NaLaRu2O6 in I-42m, tetragonal, -1.6% equibiaxial strain in (001) by DFT-PBE => a-axis length 5.385 angstrom, lattice parameter c 8.076 angstrom, theoretical density 6.524 g/cm^3, mean nearest-neighbor separation 2.076 angstrom, d_min(O–first shell) 1.966 angstrom, largest O–ligand distance in the first coordination shell 2.019 angstrom
LuTeVO6 in P-31c, trigonal by DFT (r2SCAN) => largest on-site spin moment 0.000 μ_B
ordered Ta0.5Nb1.5CN in R-3m, rhombohedral, +0.8% equibiaxial strain in (0001) by DFT-PBE => a-axis length 3.174 angstrom, lattice parameter c 30.59 angstrom, theoretical density 9.550 g/cm^3, mean nearest-neighbor separation 2.224 angstrom, d_min(N–first shell) 2.213 angstrom, largest N–ligand distance in the first coordination shell 2.250 angstrom
LaSc2BiO6 in R32 by CHGNet 0.3.0 (machine-learned potential) (remark: without LO-TO splitting) => highest Γ-point phonon frequency 652 cm^-1
PdSe2O5 in C2/c, -1% biaxial strain in the (010) plane by rev-vdW-DF2 => largest Se–ligand distance in the first coordination shell 1.822 angstrom, out-of-plane strain normal to (010) 0.635 %
ScBi2FeO6 in R3, rhombohedral by PET-OMat-S (machine-learned potential) (remark: not the ground state) => second-order elastic constant C44 44.61 GPa, Hill-averaged Poisson ratio 0.298, longitudinal wave velocity of the polycrystalline aggregate 4.704 km/s, polycrystalline transverse sound velocity 2.524 km/s, elastic Debye temperature θD 352.8 K
M'-YTaO4, ε_[001] = +2%, uniaxial by DFT-PBEsol => strain energy per atom 3.387 meV atom⁻¹, longitudinal stress in uniaxial tension (+) or compression (−) 4.653 GPa
TiSn3O8 in Immm, orthorhombic by DFT-PBE => theoretical density 6.076 g/cm^3, mean nearest-neighbor separation 2.023 angstrom, a-axis length 6.356 angstrom, length of lattice vector b 6.758 angstrom, lattice parameter c 6.769 angstrom, average Sn-site bond length (6 nearest neighbors) 2.087 angstrom